Calculated properties

compound & space group & system & method & remark & result \\
\hline
α-Al2O3 & R-3c & C migration by the vacancy mechanism, path: the lowest for long-range travel, on O's site, paired with a vacancy of O, charge 0 & r2SCAN & a rival form or path lies close; not checked against measurements & ΔP_min, lowest principal value of the transition-state elastic dipole tensor less the orientational average of the ground-state one (P > 0 for expansion) -15.4 eV; middle eigenvalue of ΔP = P_saddle − ⟨P_ground state⟩, with ⟨ ⟩ the average over orientations (positive for lattice expansion) 8.9 eV; maximum eigenvalue of the elastic dipole difference P_saddle − ⟨P_gs⟩, with ⟨ ⟩ the average over orientations (positive = expansive) 27.9 eV \\
gas-phase reaction AuMe(N2) → AuMe + N2 & - & - & a collision-limit estimate on ωB97M-V//PBE0-D3(BJ) & not checked against measurements & maximum possible log10 k∞ at 200 °C, k∞ in s⁻¹ 11.0; maximum possible log10 k∞ at 300 °C, k∞ in s⁻¹ 12.0; maximum possible log10 k∞ at 400 °C, k∞ in s⁻¹ 12.7 \\
near-interfacial V_O in an amorphous Al2O3/InGaZn4O7 bilayer, both layers amorphous & - & depth in a-InGaZn4O7 = 6.4 Å, relative to interface 1 & r2SCAN & one site in one model; one charge is only metastable; the glass itself may hold the carrier; a lower structure may be missing; the same calculation in HSE06 missed its lab check & Fermi level above the amorphous InGaZn4O7 VBM at which charge states +2 and +1 have equal formation energy 1.51 eV \\
a-InGaZnO4 with 6.9 OH/nm² & - & reaction O-AlMeCl* + H2O → O-AlCl(OH)* + CH4 (co-reactant's ligand exchange; following O-H* + AlMe2Cl → O-AlMeCl* + CH4; the grafted Al is bonded to one O and one OH of the surface), periodic surface cell, 1.16 nm² & transition-state theory on ωB97M-V//r2SCAN+rVV10 & r2SCAN+rVV10 missed its lab check on barriers; a higher saddle may lie on the way; one patch of a glass that a learned potential made; other bonds change too; the barrier may be largely the molecule's release from another site & decadic logarithm of the rate per available site in 1/s, from the gas phase over the barrier, at 1 Torr and 200 °C -2.2; decadic logarithm of the rate per available site in 1/s, from the gas phase over the barrier, at 1 Torr and 300 °C -1.4; decadic logarithm of the rate per available site in 1/s, from the gas phase over the barrier, at 1 Torr and 400 °C -0.8; common logarithm of the rate constant in s⁻¹ for the adsorbed reactant to cross the barrier at 100 °C -3.8; common logarithm of the rate constant in s⁻¹ for the adsorbed reactant to cross the barrier at 200 °C -0.3; common logarithm of the rate constant in s⁻¹ for the adsorbed reactant to cross the barrier at 300 °C 2.0 \\